Cs3KRb2O6 (Imm2) (+1.2% biaxial strain in the (001) plane) was studied in SevenNet-l3i5 (machine-learned potential), where its average volume per atom equals 26 Å³ per atom.
Within r2SCAN, Ti$_3$N$_2$O (C2/m, monoclinic) is found to have an average volume per atom of 10 Å³ per atom.
Within PBEsol, MgAg$_2$SnTe$_3$Se (Ama2, orthorhombic) is found to have an average volume per atom of 31 Å³ per atom.
SrAg2AuGa4 (I4/mmm) was studied in r2SCAN, where its average volume per atom equals 21 Å³ per atom.
Ti$_2$Te$_3$ (R$\bar{3}$, rhombohedral) (biaxial ε$_∥$ = -1.5%, (10$\bar{1}$0) plane) was studied in r2SCAN, where its average volume per atom equals 25 Å³ per atom.
MgAgInSe$_2$S (P1, triclinic) (50% unlike-species pairs, P1 ordering) was studied in MACE-MPA-0 (machine-learned potential), where its average volume per atom equals 27 Å³ per atom.
Within PBEsol, Pb$_4$HgSTe$_4$ (I4mm, tetragonal) is found to have an average volume per atom of 31 Å³ per atom.
C$_4$H$_{20}$B$_4$Cl$_2$N$_2$O$_6$ (P$\bar{1}$, triclinic) was studied in HSE06+D3, where its average volume per atom equals 9 Å³ per atom.
Within r2SCAN, Mg4ZnTe5 (R-3m) is found to have an average volume per atom of 26 Å³ per atom.
Within SevenNet-0+D3(BJ) (machine-learned potential), Sr2Zr3O8 (C2/m) is found to have an average volume per atom of 16 Å³ per atom.
Within Stillinger-Weber (force field), CdZn$_3$Se$_4$ (I$\bar{4}$2m, tetragonal) is found to have an average volume per atom of 24 Å³ per atom.
BaCa$_2$Sn (Cmcm, orthorhombic) (biaxial ε$_∥$ = -0.8%, (001) plane) was studied in HISS, where its average volume per atom equals 40 Å³ per atom.
WAu (Pm$\bar{3}$m, cubic) was studied in r2SCAN, where its average volume per atom equals 17 Å³ per atom.
Sc$_4$InGaC$_2$ (R$\bar{3}$m, rhombohedral) was studied in r2SCAN, where its average volume per atom equals 18 Å³ per atom.
MgBeSi2P4 (I-4) was studied in HSE06, where its average volume per atom equals 19 Å³ per atom.
Within PBEsol, Fe2Ni9Pb (P4/mmm) is found to have an average volume per atom of 11 Å³ per atom.